Calculations on the (11-20) surface of HfTa2Nb2W12Os2 (R-3m) with r2SCAN yield a work function φ of 4.73 eV.
With r2SCAN, we obtain for the (331) facet of AlBeNi$_{2}$ (Fm$\bar{3}$m) (no spin) a work function φ of 4.75 eV.
Calculations on the (001) surface of V2W2IrPt3 (I-4m2) with r2SCAN yield a work function φ of 4.48 eV.
With r2SCAN, we obtain for the (110) facet of Mo$_{2}$N$_{4}$Sc (Pnnm) a work function φ of 5.55 eV.
Calculations on the (201) facet of CoPt (C2/m) with r2SCAN yield a work function φ of 5.02 eV.
Calculations on the (210) facet of delta-dinickel silicide (no spin) with r2SCAN yield a work function φ of 5.03 eV. Measurements on Ni2Si (Pnma) find a work function of 4.94 eV.
With r2SCAN, we obtain for the (101) facet of CoIrSi$_{2}$ (P2$_{1}$/m) (no spin) a work function φ of 5.10 eV.
Calculations on the (0001) facet of BiIn$_{8}$ (P$\bar{3}$1m) with r²SCAN+rVV10 yield a work function φ of 3.92 eV.
With r2SCAN, we obtain for the (2$\bar{1}$$\bar{1}$2) facet of C$_{8}$Lu$_{6}$Ta$_{3}$ (P$\bar{3}$1m) a work function φ of 3.60 eV.
With r²SCAN+rVV10, we obtain for the (310) facet of AsTe$_{2}$Zn$_{3}$ (Cmc2$_{1}$) a work function φ of 5.24 eV.
Calculations on the (010) facet of As$_{2}$BaIr (Cmcm) with PBEsol yield a work function φ of 4.31 eV.
Calculations on the (0001) facet of Ni$_{2}$Sn$_{2}$Zn$_{3}$ (P6$_{3}$/mmc) (no spin) with r2SCAN yield a work function φ of 4.52 eV.
With r2SCAN, we obtain for the (102) surface of LiTa3Os4 (I4/mmm) a work function φ of 4.24 eV.
Calculations on the (211) facet of N$_{2}$Pt$_{7}$Ti$_{9}$ (Pm$\bar{3}$m) with r2SCAN yield a work function φ of 4.32 eV.
With r²SCAN+rVV10, we obtain for the (100) surface of BiSc4Te3 (I4/mmm) a work function φ of 3.27 eV.
Calculations on the (0001) surface of Ti2Au4N (P-3m1) with r2SCAN yield a work function φ of 4.90 eV.